Calculated properties

harmonic transition-state theory on RPBE//rev-vdW-DF2 gives the reaction SiClI* → SiI* + Cl* on Si-terminated ZrSi2(021) (axes c < a < b) (remark: the saddle is mainly another motion than the bond's breaking) a log10(k1/s⁻¹), forward step, T = 200 °C of 9.4, a log10(k1/s⁻¹), forward step, T = 300 °C of 9.9, a log10(k1/s⁻¹), forward step, T = 400 °C of 10.2 and a log10 of the reverse reaction rate per site in s⁻¹ at unit coverages and 300 °C of 2.8.
optB88-vdW//rev-vdW-DF2 gives the reaction RhH(PF3)4(g) + 2 H2O2(g) → Rh(s) + 4 POF3(g) + 5/2 H2(g) (remark: this method missed its lab check, putting depositions too far uphill) a reaction energy without zero-point or thermal corrections of -6.46 eV, a free energy of reaction, ΔGr, at 200 °C and a partial pressure of 1 bar for each gas of -8.81 eV, a free energy of reaction, ΔGr, at 300 °C and a partial pressure of 1 bar for each gas of -9.21 eV and a free energy of reaction, ΔGr, at 400 °C and a partial pressure of 1 bar for each gas of -9.59 eV.
r2SCAN-D4/SMD//B3LYP-D4 gives the aqueous cleavage of the In-O bond of In(OH)2(H2O)-OZn(OH)(H2O)2 (a cluster model of an oxide of In, Ga, Zn or Sn, such as IGZO or ITO) by HF with H3O⁺ (3 further explicit waters, etchant at 1 mol/L, its parts already together, a path on which the metal first binds the new group) (remark: this method missed its lab check; in ωB97M-V/SMD it lies below a neighboring minimum, so is no barrier from that side; includes the metal's uptake of water; the metal may hold too few waters; forms with a further bridge, which can be much lower, were left out) a Gibbs free energy of TS3 (In-O bond cleavage) relative to the separated reactants at 25 °C of -76.2 kJ mol⁻¹.
r2SCAN+rVV10 gives the etch step CHF3(g) → CHF2 (on 1 O and 1 Zr) + F (on 2 Zr) (CHF3 breaking its C-F bond) on bare monoclinic ZrO2(-111) (1.33 nm² cell) (remark: not checked against measurements) a reactant adsorption energy before reaction (negative means binding) of -0.73 eV and an energy of reaction, separated reactants to product of -2.46 eV.